{"compound": "AlSb", "space_group": "P42/mnm", "system": "(100) surface, 11.2 Å film", "method": "HSE06", "ionisation energy [eV]": 5.35, "experimental value": "AlSb (phase not stated): ionisation energy = 5.22 eV (photothreshold)"}
{"compound": "KYbS2", "system": "(11-20) film, about 8 Å thick, with Rb for the outermost K", "method": "PBEsol", "remark": "4f levels left out", "ionisation energy [eV]": 4.41}
{"compound": "CdHgS2", "space_group": "Pmc21", "system": "(010) surface, 21.5 Å film", "method": "vdW-DF3-opt2", "ionisation energy [eV]": 5.95}
{"compound": "GaB2P2Sb", "space_group": "No. 156", "system": "(11-20)-oriented surface, 3.6 Å slab", "method": "LDA", "ionisation energy [eV]": 5.55}
{"compound": "Hf3ZrS2Se6", "space_group": "No. 6", "system": "atomically thin sheet, 1L nanosheet", "method": "TPSS", "ionisation energy [eV]": 5.77}
{"compound": "UBi2O6", "space_group": "No. 164", "system": "(10-11)-oriented surface, 9.5 Å slab", "method": "HSE06", "ionisation energy [eV]": 6.44}
{"compound": "LiBeN", "space_group": "No. 14", "system": "(0 0 1)-oriented surface, 7.1 Å slab", "method": "HISS", "ionisation energy [eV]": 5.93}
{"compound": "Cs2CuBrCl6", "space_group": "No. 139", "system": "(1 0 0)-oriented surface, 3.7 Å slab", "method": "r2SCAN", "ionisation energy [eV]": 6.38}
{"compound": "AgAt", "space_group": "F-43m", "system": "(110) surface, 7.0 Å film", "method": "r²SCAN+D3(BJ)", "ionisation energy [eV]": 5.53}
{"compound": "K2AgVS4", "space_group": "Fddd", "system": "(010) surface, 16.1 Å film", "method": "LDA", "ionisation energy [eV]": 4.89}
{"compound": "Al5P2As3", "space_group": "C2", "system": "(100) surface, 4.4 Å film", "method": "BEEF-vdW", "ionisation energy [eV]": 5.00}
{"compound": "YSiO", "space_group": "No. 166", "system": "(11-20)-oriented surface, 7.5 Å slab", "method": "PBEsol", "ionisation energy [eV]": 3.65}